DFT results

Formula; Space group; System; expt.; Theory; Result
CuGaSi2As4; P-42c; -; -; a calculation of effective masses (r2SCAN on HSE06's structure, without spin-orbit coupling); "average effective mass of holes 0.32 m0; m*_DOS,e 0.17 m0; minimum directional electron effective mass 0.16 m0; heaviest principal electron mass 0.19 m0; energy separation to the next conduction band at the CBM 0.59 eV; valence-band DOS effective mass 0.38 m0"
Heusler ScPt2Sn; -; -; -; GGA-PBEsol; magnetic moment per atom 0.00 Bohr magnetons per atom
Li2Ga3; R-3m; -; -; r²SCAN; "density 4.62 g/cm^3; energy above the convex hull of competing phases 134 meV per atom; cohesive energy per atom 2.53 eV/atom; N(E_F) 0.27 per eV per atom"
Sc2ZrP2H2; R-3m; -; -; r²SCAN; "density 3.97 g/cm^3; energy above the convex hull of competing phases 21 meV per atom; cohesive energy per atom 4.84 eV/atom; N(E_F) 0.21 per eV per atom"
D023 MgAg3; I4/mmm; -; -; r2SCAN, for the best-conducting or the mean polarisation; lowest plasmon energy for the most conductive or the average polarisation 7.40 eV
NaZnP; P63/mmc; -; -; r2SCAN+rVV10; "density 3.38 g/cm^3; energy above the convex hull of competing phases -104 meV per atom; cohesive energy per atom 2.66 eV/atom"
ScAlSe3; C2/m; -; -; r2SCAN+rVV10; "min. optical phonon freq. 40 1/cm; maximum zone-center phonon frequency with LO-TO splitting 446 1/cm; total hyperbolic bandwidth 175 1/cm; lowest IR-active phonon frequency 92 1/cm"
GeSbAs; Pnma; -; -; r²SCAN; "density 5.59 g/cm^3; energy above the convex hull of competing phases 45 meV per atom; cohesive energy per atom 3.09 eV/atom"
MoO3·H2O; P21; -; -; r2SCAN+D4; cell volume per atom 10.4 Å3/atom
BaAg2S2; P-3m1; -; -; HSE; calculated band gap 1.96 eV
CaP2O6; I41cd; no spin; CaP2O6 (phase not stated): density = 2.82 g/cm³ (298 K); r²SCAN; "density 2.54 g/cm^3; cohesive energy per atom 5.56 eV/atom"
InMo6S8; R-3; -; -; r²SCAN; "density 5.65 g/cm^3; energy above the convex hull of competing phases 8 meV per atom; cohesive energy per atom 4.76 eV/atom; N(E_F) 0.48 per eV per atom"